DFT results

Task: estimate the MACE-MPA-0 (machine-learned potential) result for a neutral Pt antisite on the Pd site (Pt_Pd) in L10 PtPd (space group P4/mmm) (supercell of 32 atoms, under palladium-rich conditions).
Answer: E_form 0.1 eV

Task: estimate the DFT-PBEsol result for a neutral B vacancy (site 8 of 8) in W3MoB8 (space group P3m1) (48-atom cell, from the pure elements).
Answer: E_form -0.4 eV

Q: What does DFT-PBEsol give for a neutral Zr vacancy in ZrWAlC (space group P-6m2) (32-atom cell, from the pure elements)?
A: The E_form is 4.1 eV.

Task: estimate the DFT-PBEsol result for neutral H at an interstitial site (H_i) in rhombohedral CrF3 (chromium trifluoride) (space group R-3c) (supercell of 32 atoms, under chromium-rich conditions).
Answer: E_form 1.1 eV

Q: What does DFT-r2SCAN give for a neutral Al vacancy defect (Vac_Al) in cubic AlF3 (aluminium fluoride) (space group Pm-3m) (supercell of 32 atoms, under aluminum-rich conditions)?
A: The E_form is 19.7 eV.

Task: estimate the DFT-r2SCAN result for a neutral H interstitial in In4P3Sb (space group P-43m) (32-atom cell, from the pure elements).
Answer: E_form 1.4 eV

Task: estimate the MACE-MPA-0 (machine-learned potential) result for a neutral O vacancy defect (Vac_O) (site 3 of 4) in monoclinic SnGe2SiO8 (space group P2) (24-atom simulation cell, with respect to the elemental phases).
Answer: E_form 3.9 eV

Q: What does DFT-PBEsol give for a neutral Ni vacancy defect (Vac_Ni) in trigonal AlNiCo (space group P3m1) (27-atom simulation cell, with respect to the elemental phases)?
A: The E_form is 1.9 eV.

Task: estimate the DFT-PBEsol result for a neutral B vacancy defect (Vac_B) in zinc blende boron phosphide (space group F-43m) (supercell of 54 atoms, under phosphorus-rich conditions) (remark: doubtful).
Answer: E_form 2.7 eV

Q: What does DFT (LDA) give for a neutral Nb vacancy defect (Vac_Nb) in hexagonal NbTaC2 (space group P-6m2) (32-atom simulation cell, with respect to the elemental phases)?
A: The E_form is 5.1 eV.

Task: estimate the PET-OMat-S+D3(BJ) (machine-learned potential) result for neutral H at an interstitial site (H_i) in tetragonal sodium tantalum oxide (30-atom simulation cell, with respect to the elemental phases).
Answer: E_form 2.9 eV

Task: estimate the MACE-MPA-0 (machine-learned potential) result for a neutral Ag antisite on the In site (Ag_In) in α′-InAg3 (supercell of 32 atoms, under silver-rich conditions).
Answer: E_form -0.1 eV

Task: estimate the PET-OMat-S (machine-learned potential) result for a neutral native Si interstitial (Si_i) in monoclinic PdIrTi2Si4 (space group Pm) (32-atom simulation cell, with respect to the elemental phases).
Answer: E_form 1.5 eV

Task: estimate the PBE+D3(BJ) result for a neutral Nb vacancy defect (Vac_Nb) (site 1 of 3) in hexagonal Nb2S3Se (space group P-6m2) (36-atom simulation cell, with respect to the elemental phases).
Answer: E_form 4.5 eV

Task: estimate the DFT-PBEsol result for a neutral Sn antisite on the Ge site (Sn_Ge) in trigonal Si3GeSn2 (space group P3m1) (24-atom simulation cell, with respect to the elemental phases).
Answer: E_form 0.5 eV

Task: estimate the DFT (LDA) result for a neutral Mg vacancy in CdMgZn2S4 (space group P3m1) (32-atom cell, from the pure elements) (remark: doubtful: it includes the strain energy of another functional's geometry).
Answer: E_form 5.9 eV